Calculations on HfMgN₂ (R3̄m) with G₀W₀@r²SCAN (with r²SCAN's spin-orbit coupling added) yield a theoretical least direct gap by G0W0 with spin-orbit coupling of 3.52 eV and a theoretical excess of the least direct gap over the band gap by G0W0 with spin-orbit coupling of 1.19 eV.

Calculations on SnNa₂TeO₆ (P2₁/c) with G₀W₀@r²SCAN (with r²SCAN's spin-orbit coupling added) yield a theoretical least direct gap by G0W0 with spin-orbit coupling of 3.73 eV and a theoretical excess of the least direct gap over the band gap by G0W0 with spin-orbit coupling of 0.00 eV.

Calculations on Hf₂PbO₅ (Cmmm) with G₀W₀@r²SCAN (with r²SCAN's spin-orbit coupling added) yield a theoretical least direct gap by G0W0 with spin-orbit coupling of 2.80 eV and a theoretical excess of the least direct gap over the band gap by G0W0 with spin-orbit coupling of 0.10 eV.

With G₀W₀@r²SCAN (with r²SCAN's spin-orbit coupling added), we obtain for In₂BeSe₄ (I4̄2m) a theoretical least direct gap by G0W0 with spin-orbit coupling of 2.22 eV and a theoretical excess of the least direct gap over the band gap by G0W0 with spin-orbit coupling of 0.00 eV.

Calculations on MgIn2S4 (P4122) with G₀W₀@r²SCAN (with r²SCAN's spin-orbit coupling added) yield a theoretical least direct gap by G0W0 with spin-orbit coupling of 2.51 eV and a theoretical excess of the least direct gap over the band gap by G0W0 with spin-orbit coupling of 0.11 eV.

With G₀W₀@r²SCAN (with r²SCAN's spin-orbit coupling added), we obtain for SnIn₂ZnP₄ (I4̄2m) a theoretical least direct gap by G0W0 with spin-orbit coupling of 1.45 eV and a theoretical excess of the least direct gap over the band gap by G0W0 with spin-orbit coupling of 0.00 eV.

Calculations on Pb3GeO5 (P21) with G₀W₀@r²SCAN (with r²SCAN's spin-orbit coupling added) yield a theoretical least direct gap by G0W0 with spin-orbit coupling of 3.79 eV and a theoretical excess of the least direct gap over the band gap by G0W0 with spin-orbit coupling of 0.07 eV.

Calculations on Ba3Ga3N5 (C2/c) with G₀W₀@r²SCAN (with r²SCAN's spin-orbit coupling added) yield a theoretical least direct gap by G0W0 with spin-orbit coupling of 2.70 eV and a theoretical excess of the least direct gap over the band gap by G0W0 with spin-orbit coupling of 0.06 eV.

With G₀W₀@r²SCAN, we obtain for orthorhombic magnesium silicon nitride (Pna2₁) a theoretical least direct gap by G0W0 with spin-orbit coupling of 6.73 eV and a theoretical excess of the least direct gap over the band gap by G0W0 with spin-orbit coupling of 0.45 eV.

Calculations on KNa2BN2 (I4/mmm) with G₀W₀@r²SCAN yield a theoretical least direct gap by G0W0 with spin-orbit coupling of 4.63 eV and a theoretical excess of the least direct gap over the band gap by G0W0 with spin-orbit coupling of 0.39 eV.

Calculations on InBiS (C2/m) with G₀W₀@r²SCAN (with r²SCAN's spin-orbit coupling added) yield a theoretical least direct gap by G0W0 with spin-orbit coupling of 0.65 eV and a theoretical excess of the least direct gap over the band gap by G0W0 with spin-orbit coupling of 0.00 eV.

With G₀W₀@r²SCAN (with r²SCAN's spin-orbit coupling added), we obtain for TaSbO₄ (Pbcn) a theoretical least direct gap by G0W0 with spin-orbit coupling of 4.07 eV and a theoretical excess of the least direct gap over the band gap by G0W0 with spin-orbit coupling of 0.16 eV.

Calculations on Cs3CdTe3 (C2/m) with G₀W₀@r²SCAN (with r²SCAN's spin-orbit coupling added) yield a theoretical least direct gap by G0W0 with spin-orbit coupling of 2.38 eV and a theoretical excess of the least direct gap over the band gap by G0W0 with spin-orbit coupling of 0.04 eV.

Calculations on AgCdAlTe3 (P-4) with G₀W₀@r²SCAN (with r²SCAN's spin-orbit coupling added) yield a theoretical least direct gap by G0W0 with spin-orbit coupling of 1.76 eV and a theoretical excess of the least direct gap over the band gap by G0W0 with spin-orbit coupling of 0.00 eV.

With G₀W₀@r²SCAN (with r²SCAN's spin-orbit coupling added), we obtain for CsI₂ (I4/mmm) a theoretical least direct gap by G0W0 with spin-orbit coupling of 2.92 eV and a theoretical excess of the least direct gap over the band gap by G0W0 with spin-orbit coupling of 0.05 eV.

With G₀W₀@r²SCAN (with r²SCAN's spin-orbit coupling added), we obtain for GaMgAgSe₃ (C222₁) a theoretical least direct gap by G0W0 with spin-orbit coupling of 2.29 eV and a theoretical excess of the least direct gap over the band gap by G0W0 with spin-orbit coupling of 0.00 eV.

With G₀W₀@r²SCAN (with r²SCAN's spin-orbit coupling added), we obtain for HgAg₂SiTeS₃ (Cm) a theoretical least direct gap by G0W0 with spin-orbit coupling of 1.40 eV and a theoretical excess of the least direct gap over the band gap by G0W0 with spin-orbit coupling of 0.20 eV.

Calculations on SnGa₄Sb₂Te (I4̄) with G₀W₀@r²SCAN (with r²SCAN's spin-orbit coupling added) yield a theoretical least direct gap by G0W0 with spin-orbit coupling of 0.44 eV and a theoretical excess of the least direct gap over the band gap by G0W0 with spin-orbit coupling of 0.00 eV.

With G₀W₀@r²SCAN (with r²SCAN's spin-orbit coupling added), we obtain for Ga₄CdSb₄Se (R3m) a theoretical least direct gap by G0W0 with spin-orbit coupling of 0.53 eV and a theoretical excess of the least direct gap over the band gap by G0W0 with spin-orbit coupling of 0.00 eV.

Calculations on BiTlO₃ (R3c) with G₀W₀@r²SCAN (with r²SCAN's spin-orbit coupling added) yield a theoretical least direct gap by G0W0 with spin-orbit coupling of 2.47 eV and a theoretical excess of the least direct gap over the band gap by G0W0 with spin-orbit coupling of 0.02 eV.

With G₀W₀@r²SCAN (with r²SCAN's spin-orbit coupling added), we obtain for ScY₂N₃ (P3̄m1) a theoretical least direct gap by G0W0 with spin-orbit coupling of 1.68 eV and a theoretical excess of the least direct gap over the band gap by G0W0 with spin-orbit coupling of 0.61 eV.

With G₀W₀@r²SCAN (with r²SCAN's spin-orbit coupling added), we obtain for NbSr₂O₃N (Cmcm) a theoretical least direct gap by G0W0 with spin-orbit coupling of 1.77 eV and a theoretical excess of the least direct gap over the band gap by G0W0 with spin-orbit coupling of 0.00 eV.

Calculations on AlZn₂AgSe₄ (I4̄) with G₀W₀@r²SCAN (with r²SCAN's spin-orbit coupling added) yield a theoretical least direct gap by G0W0 with spin-orbit coupling of 2.31 eV and a theoretical excess of the least direct gap over the band gap by G0W0 with spin-orbit coupling of 0.00 eV.

Calculations on Cd₂HgSe₃ (Cc) with G₀W₀@r²SCAN (with r²SCAN's spin-orbit coupling added) yield a theoretical least direct gap by G0W0 with spin-orbit coupling of 0.78 eV and a theoretical excess of the least direct gap over the band gap by G0W0 with spin-orbit coupling of 0.00 eV.

Calculations on Pb₂Rb₂Ge₂O₇ (P3̄m1) with G₀W₀@r²SCAN (with r²SCAN's spin-orbit coupling added) yield a theoretical least direct gap by G0W0 with spin-orbit coupling of 5.32 eV and a theoretical excess of the least direct gap over the band gap by G0W0 with spin-orbit coupling of 0.17 eV.

Calculations on Mg5ZnN4 (Pmmn) with G₀W₀@r²SCAN (with r²SCAN's spin-orbit coupling added) yield a theoretical least direct gap by G0W0 with spin-orbit coupling of 2.50 eV and a theoretical excess of the least direct gap over the band gap by G0W0 with spin-orbit coupling of 0.11 eV.

With G₀W₀@r²SCAN (with r²SCAN's spin-orbit coupling added), we obtain for chalcopyrite silver aluminum disulfide (I4̄2d) a theoretical least direct gap by G0W0 with spin-orbit coupling of 3.43 eV and a theoretical excess of the least direct gap over the band gap by G0W0 with spin-orbit coupling of 0.00 eV.

Calculations on La₂CaTe₄ (I4̄2d) with G₀W₀@r²SCAN (with r²SCAN's spin-orbit coupling added) yield a theoretical least direct gap by G0W0 with spin-orbit coupling of 1.97 eV and a theoretical excess of the least direct gap over the band gap by G0W0 with spin-orbit coupling of 0.00 eV.

Calculations on CdAlSbS (Pca21) with G₀W₀@r²SCAN (with r²SCAN's spin-orbit coupling added) yield a theoretical least direct gap by G0W0 with spin-orbit coupling of 2.04 eV and a theoretical excess of the least direct gap over the band gap by G0W0 with spin-orbit coupling of 0.00 eV.

With G₀W₀@r²SCAN (with r²SCAN's spin-orbit coupling added), we obtain for Cd₃SiO₅ (cadmium oxyorthosilicate) (P4/nmm) a theoretical least direct gap by G0W0 with spin-orbit coupling of 2.90 eV and a theoretical excess of the least direct gap over the band gap by G0W0 with spin-orbit coupling of 0.00 eV.

With G₀W₀@r²SCAN (with r²SCAN's spin-orbit coupling added), we obtain for ZnHgMg₂Se₄ (I4̄2m) a theoretical least direct gap by G0W0 with spin-orbit coupling of 2.44 eV and a theoretical excess of the least direct gap over the band gap by G0W0 with spin-orbit coupling of 0.00 eV.

Calculations on Ga₄Sr₃O₉ (P1̄) with G₀W₀@r²SCAN (with r²SCAN's spin-orbit coupling added) yield a theoretical least direct gap by G0W0 with spin-orbit coupling of 5.59 eV and a theoretical excess of the least direct gap over the band gap by G0W0 with spin-orbit coupling of 0.06 eV.